DFT results

A neutral zinc-on-nickel antisite defect in cubic ScNiZn3 in #221 (30-atom cell) was studied in GGA-PBEsol, where its D(E) averaged from about 0.4 eV below to about 0.4 eV above E_F equals 0.472 states/eV per atom.
The (11-20) surface of Ru2BiO6 in P-31m (10.4 Å film) was studied in BLYP, where its workfunction equals 4.96 eV.
Within GGA-PBEsol, a neutral native arsenic interstitial in orthorhombic Ba2GaAsP in #59 (30-atom cell, from the pure elements) is found to have an energy of formation of 0.08 eV.
Pb substituting for Ru in CsCl-type RuSi in Pm-3m (25% Pb) was studied in optB88-vdW, where its D(E) averaged from about 0.4 eV below to about 0.4 eV above E_F equals 0.427 states/eV per atom.
orthorhombic Al5N2AsSb2 in #44 was studied in GGA-PBEsol, where its D(E) averaged from about 0.4 eV below to about 0.4 eV above E_F equals 0.218 states/eV per atom.
A neutral silicon-on-tin antisite defect in tetragonal SnSi9 in #82 (40-atom cell, Sn-rich) was studied in HSE06 hybrid DFT (remark: doubtful: it includes the strain energy of another functional's geometry), where its energy of formation equals -0.30 eV.
Within vdW-DF-cx, selenium on the phosphorus site in tetragonal MgHgSn2P4 in #82 (1 in 16) (remark: doubtful: it includes the strain energy of another functional's geometry) is found to have a substitutional energy of -0.10 eV.
Within r2SCAN+SOC, Al substituting for Sn in L12 Pt3Sn in Pm-3m (1 in 8) is found to have a D(E) averaged from about 0.4 eV below to about 0.4 eV above E_F of 0.349 states/eV per atom.
trigonal Ga3AlTeSe3 in #156 was studied in r2SCAN+D3(BJ), where its computed largest energy gap near the Fermi level equals 0.974 eV and its computed highest occupied to lowest unoccupied eigenvalue gap equals 0.974 eV.
A neutral gallium-on-zirconium antisite defect (next to 3 Bi, 2 Ga and 10 Zr) in hexagonal Zr10Ga3Bi3 in #189 (32-atom cell, from the pure elements) was studied in HSE06 hybrid DFT (remark: doubtful: it includes the strain energy of another functional's geometry), where its energy of formation equals 0.94 eV.
A neutral silver-site vacancy (site 2 of 7) in orthorhombic AuAg14Bi in #38 (32-atom cell, from the pure elements) was studied in SevenNet-l3i5 (machine-learned potential), where its energy of formation equals 0.89 eV.
the tetragonal TaIr2Ga (100) surface in #139 (4.0 Å film) was studied in DFT-LDA, where its D(E) averaged from about 0.2 eV below to about 0.2 eV above E_F equals 0.916 states/eV per atom.